Computed values

amorphous InGaZnO₄ with a low mass density of 5.53 g cm⁻³, O atom (bonded to 1 In, 1 Ga and 1 Zn; 2.82 Å from the defect) at an O vacancy (charge 0; the missing O was bonded to 2 In and 1 Zn; nearest metals In at 1.6 Å, In at 1.9 Å, Zn at 3.4 Å, Zn at 3.4 Å and Zn at 3.5 Å); HSE06 on r²SCAN geometries (remark: such values missed their lab check; a learned potential made the glass); quadrupole coupling C_Q of ¹⁷O: 5.45 MHz